Simulation summary

elementary step Si2H6* → SiH3SiH2* + H* on F-covered Mo(110) with 10.7 preadsorbed F atoms per nm², slab area 1.12 × 10⁻¹⁴ cm² per cell / rev-vdW-DF2 (remark: not checked against measurements; the layer rearranges into a higher form than its reference, and a lower one may exist; an adsorbed state may be short-lived; it may split as it lands; the layer has a lower arrangement that the search missed) / ΔrE for separately adsorbed species: -2.02 eV
dissociation of adsorbed RuO(OH) into adsorbed RuO2 and H on Ru(10-15) / RPBE//rev-vdW-DF2 (remark: this method puts whole depositions too far uphill) / ΔrE for separately adsorbed species: -0.26 eV
amorphous SiO2 with 4.1 OH groups per square nanometer, reaction O-SiH(NMe2)2* → O-SiH(NMeCH2)* + HNMe2 (hydrogen transfer between ligands; following O-H* + SiH(NMe2)3 → O-SiH(NMe2)2* + HNMe2; the grafted Si is bonded to one O of the surface), slab model with a 1.45 nm² lateral cell / HSE06-D3(BJ)//r2SCAN+rVV10 (remark: not checked against measurements; one patch of a glass that a learned potential made; other bonds change too) / reaction energy to the separated products: 2.91 eV / reaction energy ΔE before by-product desorption, products adsorbed: 1.50 eV / desorption energy of the gaseous product: 1.41 eV
PF(a) → F(a) + P(a) dissociation step on the Rh(111) facet / optB88-vdW//rev-vdW-DF2 (remark: not checked against measurements) / ΔrE for separately adsorbed species: 0.46 eV
amorphous Si3N4, reaction Si-N + H2S → Si-SH + H-N of one molecule with one Si-N bond, at one 1.82 Å bond picked for a low transition state, with the attacked Si bonded to 4 N, and the leaving N to 3 Si at angles of 90° and 134° to the bond / r2SCAN+rVV10 (remark: this method missed its lab check on reaction energies; a learned potential made the glass; other bonds change too) / reaction energy relative to the gas-phase molecule and the pristine glass (negative = exothermic): 1.31 eV